Y2MgHfS6 (P21/c) by r²SCAN => enthalpy of formation -2.07 eV atom⁻¹
rhombohedral CdF₆Sn (R-3) by r2SCAN+rVV10 => calculated bandgap energy 4.79 eV
LaPd2Sn (Pmma) by r²SCAN => enthalpy of formation -0.86 eV atom⁻¹
orthorhombic AsBiSc₃ (Pnma) by PBEsol, quasi-harmonic to first order => orientationally averaged linear TEC α at T = 300 K (GGA-PBEsol) 11.2 10⁻⁶/K, average linear thermal expansion coefficient from 300 to 1000 K calculated with PBEsol 11.8 10⁻⁶/K, average Grüneisen parameter at 300 K (PBEsol) 1.46, thermal pressure coefficient αK_T at 300 K (PBEsol) 2.63 MPa/K
Ba2La2GeSe3 (Pmma) by r2SCAN+rVV10 => average volume per atom 32.5 Å³/atom
rhombohedral Ir₄NaNb₄O₂₄Sr₇ (R3), (10-11) face by r²SCAN => surface energy σ 1.32 J/m2
rhombohedral Cr₅S₉ (R-3m) by r²SCAN => mean specific surface energy of the Wulff polyhedron 0.46 J/m2, proportion of the equilibrium particle surface occupied by the dominant facet type 52 %, flatness of the equilibrium crystal shape 1.59, crystal elongation from the Wulff construction 1, Wulff shape sphericity Ψ 0.88, formation energy of a 5-nanometer particle -0.780 eV atom⁻¹
Ruddlesden-Popper Fe₂O₆Sr₃, transition: Néel by r2SCAN+U fit to orders, Monte Carlo => Néel temperature from energy mapping 352 K
monoclinic Au₆HfY (P2₁/m), (120) face by r²SCAN => surface energy σ 1.05 J/m2
cubic Al₄AsBrLi₄Se₆ (F-43m) by r2SCAN+rVV10 => mean specific surface energy of the Wulff polyhedron 0.57 J/m2, proportion of the equilibrium particle surface occupied by the dominant facet type 100 %, flatness of the equilibrium crystal shape 1, crystal elongation from the Wulff construction 1, Wulff shape sphericity Ψ 0.90, formation energy of a 5-nanometer particle -1.110 eV atom⁻¹
cubic Al₁₆Pd₇Sc₆ (Fm-3m) by r²SCAN => B0 123 GPa
InSBr (R3m) by HSE06+D3 => calculated minimum direct band gap 2.29 eV, calculated band gap with SOC 2.11 eV, mass density 4.43 g/cm³, energy relative to the most stable decomposition products 62 meV/atom
monoclinic CaLi₄Mg₂N₆Si₂ (C2/m), (201) face by r²SCAN => surface energy σ 1.12 J/m2
trigonal Ga₁₈Lu₁₇O₅₄Tl (P3m1) by r²SCAN => enthalpy of formation -2.88 eV atom⁻¹
tetragonal Ga₇Se₁₀ (I-4) by r2SCAN+rVV10 => enthalpy of formation -0.64 eV atom⁻¹
cubic BIr₆Mg₂ (Fm-3m) by r²SCAN => total magnetic moment per atom 0.00 Bohr magnetons per atom
trigonal Li₃Na₃Sb₂ (P-3m1), interstitial H atom (Hᵢ) by r2SCAN+rVV10, against HSE06's band edges => trap depth of the deepest defect level, relative to the nearest band edge 0.30 eV, donor transition level below the conduction band minimum 1.10 eV, acceptor ionization energy 0.30 eV, E_f(H_i⁺, EF = E_VBM) 1.01 eV
orthorhombic As₂Cd₃In₃PSe₃ (Pmm2) by r²SCAN => B0 56 GPa
monoclinic LiGdMo₂O₈ (lithium gadolinium molybdate) (P2/c) by r²SCAN => mass density 5.45 g/cm³, energy relative to the most stable decomposition products 18 meV/atom, cohesive energy Ec 5.85 eV atom⁻¹; vs experiment: LiGdMo2O8 (scheelite, I41/a): density = 5.25 g/cm³ (single crystal, X-ray)
trigonal Al₂MoTi₃ (P-3m1) by r²SCAN => enthalpy of formation -0.42 eV atom⁻¹
tetragonal Cu₃In₃Mg₂S₁₆Si₄ (P-4) by r²SCAN => total magnetic moment per atom 0.00 Bohr magnetons per atom
monoclinic Co₈Pt₃ (C2/m) by r²SCAN => enthalpy of formation -0.07 eV atom⁻¹
orthorhombic CdMgS₂ (Pna2₁) by G0W0@r2SCAN (with r2SCAN's spin-orbit coupling added) => calculated G0W0+SOC direct band gap 3.94 eV, calculated ΔEg (direct minus fundamental, SOC-corrected G0W0) 0.00 eV
Ni9Zn2Ga6Al (P1) by r²SCAN => enthalpy of formation -0.38 eV atom⁻¹